Computed values

At the HSE level, neutral interstitial Pd in PdZrMoSe6 (Cm) (supercell size: 27 atoms) shows a density of states within about 0.4 eV of the Fermi level of 0.228 states/eV per atom.

According to r²SCAN, MgSc2SnSi (Pmc2_1) has a calculated band gap of 0.00 eV.

According to GGA-PBEsol, an Ag atom occupying a Zn lattice site (site 4 of 5) in 15R-ZnS (1 out of 15) has a substitution energy of 2.31 eV.

At the rVV10 level, a 2D slab of Nb3TeI7 (P3m1) (number of layers: 3) (remark: doubtful) shows an electron affinity of 4.30 eV.

At the HSE level, a sheet of PbGeI4 (C2/m) (3 layers) shows a calculated smallest direct gap of 2.882 eV.

According to HSE, TiTa5Al2C4 (P-3m1) has an elastic constant C33 of 393.0 GPa, an elastic constant C44 of 180.8 GPa and a Poisson's ratio (Hill average) of 0.215.

According to BLYP, ZrPd6Au2(100) (C2/m) (16.8 Å thick film) (remark: doubtful: it includes the strain energy of another functional's geometry) has a surface energy of 1.02 J/m2.

According to r²SCAN, LiAgMoO4(100) (I-4) (10.1 Å thick film) has a surface energy of 0.33 J/m2.

According to HSE, SrSn4(110) (Cmcm) (4.6 Å thick film) (remark: doubtful) has a work function of 3.50 eV.

According to vdW-DF-cx, Bi3SbTe2 (C2/c) has a density of states within about 0.4 eV of the Fermi level of 0.581 states/eV per atom.

At the HSE level, an Ir atom occupying a vanadium lattice site in scheelite-type YVO4 (dopant: Ir, 25%) shows a lattice constant c of 11.07 Å, a mean distance from the doped site to its 4 nearest neighbours of 1.889 Å and a change in volume per atom of 0.509 %.

At the GGA-PBEsol level, a (110)-oriented film of CaHg (approximately 10 Å thick, with Mg on the outermost Hg sites) shows a density of states within about 0.2 eV of the Fermi level of 0.811 states/eV per atom.